Simulation summary

ωB97M-V//r2SCAN+rVV10 gives the reaction O-H* + SiH3(NMe2) → O-SiH3* + HNMe2 (first ligand exchange) on amorphous SiO2 with an areal OH density of 4.1 groups/nm² (surface cell area 1.45 nm²) (remark: r2SCAN+rVV10 missed its lab check on barriers; a lower path may exist; one patch of a glass that a learned potential made) an activation barrier, largest rise from a minimum to a saddle of 0.19 eV and an Ea,rev (largest minimum-to-saddle rise) of 0.66 eV.

RPBE//r2SCAN+rVV10 predicts that the reaction SiH2Cl2(g) → SiH2Cl* + Cl* (dissociative adsorption; SiH2Cl goes to the P atom and Cl to the Ge atom) at the two atoms of one dimer (bare Ge and bare P) on otherwise H-covered Ge(001)-2×1 (2.56 nm² cell) (remark: r2SCAN+rVV10 missed its lab check on barriers) has an activation energy from the adsorbed state of 0.64 eV, a transition-state energy relative to the separated reactants of 0.90 eV, a backward reaction barrier of 0.38 eV and a max(Ej − Ei) over all states i and later states j of the reaction path of 0.90 eV.

rev-vdW-DF2//r2SCAN+rVV10 predicts that the etch step HF(g) → F (on 1 W) + H (on 1 O) (HF splitting its H-F bond, starting over W and O) on bare monoclinic WO3(001) (1.08 nm² cell) (remark: not checked against measurements) has an activation energy from the adsorbed state of 0.08 eV, a transition-state energy relative to the separated reactants of -0.61 eV and a largest cumulative energy rise between any state and a later one on the reaction pathway of 0.08 eV.

RPBE//r2SCAN+rVV10 gives the reaction NH2N(CH3)2(g) → NH2* + N(CH3)2* (dissociative adsorption; NH2 goes to the N atom and N(CH3)2 to the Ga atom) at two top atoms that face each other across a trough (bare Ga and bare N) on clean (10-10) face of GaN (surface cell area 1.32 nm²) (remark: r2SCAN+rVV10 missed its lab check on barriers) an activation energy from the adsorbed state of 2.27 eV, a transition-state energy relative to the separated reactants of 1.22 eV and a backward reaction barrier of 1.55 eV.

RPBE//r2SCAN+rVV10 gives the reaction CoCp(CO)2 → Co(C5H5)(CO)* + CO* (dissociative adsorption) on bare Ni(111) (0.83 nm² cell) (remark: r2SCAN+rVV10 missed its lab check on barriers) an activation energy from the adsorbed state of 0.01 eV, a transition-state energy relative to the separated reactants of -0.36 eV and a backward reaction barrier of 0.69 eV.

rev-vdW-DF2//r2SCAN+rVV10 gives the etch step (*N)3Si(NH2) + HF(g) + NH3(g) → (*N)2SiF(NH2) + *NH + NH3(g) (HF breaking the Si-N back bond, with NH3 as the proton's relay) on a-Si3N4 with 4.3 NH2/nm² and 4.3 NH/nm² (at the silicon atom originally bound to nitrogen at 1.72, 1.75, 1.77 and 1.77 Å, with the 1.77 Å bond being cleaved, 1.16 nm² slab model) (remark: r2SCAN+rVV10 missed its lab check on barriers; a higher saddle may lie on the way; its edge-sharing tetrahedra may be unusually reactive; one patch of a glass that a learned potential made; one site of one small amorphous model; the barrier may be largely the molecule's release from another site; the surface is metastable, as it has a lower form) an activation energy from the adsorbed state of 2.20 eV.

PBE0-D3(BJ) on r2SCAN+rVV10 geometries predicts that the reaction Si-OH + CH3OH → Si-OCH3 + H2O of one molecule with one Si-OH bond in amorphous SiO2 with one OH group to six Si (modelled as Si36O75H6) (at one 1.61 Å bond picked for a low transition state, with the attacked Si bonded to 4 O, and the leaving O to 1 H and 1 Si at an angle of 121° to the bond) (remark: barely checked against measurements; the glass is a bond-switching model; probably about 0.2 eV too low, to judge by coupled cluster on molecules; the highest of 2 saddles) has an activation energy relative to the molecule's lowest-energy state next to the bond of 1.21 eV.

HSE06-D3(BJ)//r2SCAN+rVV10 predicts that the ligand transfer F* + AlCl3 → Cl* + AlFCl2, which hands Cl to a top Zn atom (originally bonded to 5 F) on ZnF2(110) (1.65 nm² cell) (remark: r2SCAN+rVV10 missed its lab check on barriers; no saddle was found) has an activation energy from the adsorbed state of 2.27 eV.

ωB97M-V//r2SCAN+rVV10 gives the ligand transfer F* + Zn(CH3)2 → CH3* + ZnF(CH3), which hands CH3 to a top La atom (originally bonded to 9 F) on LaF3(0001) slab (surface unit cell of 1.33 nm²) (remark: r2SCAN+rVV10 missed its lab check on barriers; a lower path may exist) an activation energy from the adsorbed state of 2.03 eV, a transition-state energy relative to the separated reactants of 1.29 eV and a reverse activation barrier relative to the adsorbed products of 0.31 eV.

HSE06-D3(BJ)//r2SCAN+rVV10 gives the reaction B(CH3)3(g) → B(CH3)2* + CH3* (dissociative adsorption; B(CH3)2 goes to the Ge rest atom and CH3 to the Ge adatom) at an adatom and the nearest rest atom (bare Ge and bare Ge) on clean Ge(111)-2×2 adatom surface (surface cell area 1.66 nm²) (remark: r2SCAN+rVV10 missed its lab check on barriers) an activation energy from the adsorbed state of 0.96 eV, a transition-state energy relative to the separated reactants of 0.42 eV, a backward reaction barrier of 1.20 eV and a max(Ej − Ei) over all states i and later states j of the reaction path of 0.96 eV.

rev-vdW-DF2//r2SCAN+rVV10 predicts that the reaction O-GaEt2* + H2O → O-GaEt(OH)* + C2H6 (co-reactant's ligand exchange; following O-H* + GaEt3 → O-GaEt2* + C2H6; the grafted Ga is bonded to one O and one OH of the surface) on hydroxylated rutile SnO2(110), with 4.7 terminal OH and 4.7 bridging OH per nm² (1.29 nm² cell) (remark: r2SCAN+rVV10 missed its lab check on barriers; sensitive to the slab's thickness) has an activation energy from the adsorbed state of 1.28 eV, a transition-state energy relative to the separated reactants of 0.57 eV and a reverse barrier height with respect to an intermediate of 2.00 eV.

HSE06-D3(BJ)//r2SCAN+rVV10 with a CCSD(T) cluster correction gives the etch step (*Si)2SiF2 + Cl2(g) → (*Si)SiClF2 + *SiCl (Cl2 breaking the Si-Si back bond; once the site has reacted with 1 F2) on (2×1)-reconstructed Si(100) surface with each dimer atom capped by a single F (1.18 nm² supercell) (remark: r2SCAN+rVV10 missed its lab check on barriers; a lower path may exist; for an etchant aimed at that atom, though a free one may go elsewhere) an activation energy from the adsorbed state of 1.16 eV, a transition-state energy relative to the separated reactants of 0.96 eV and an overall forward barrier (maximum energy rise between any two states in reaction order) of 1.16 eV.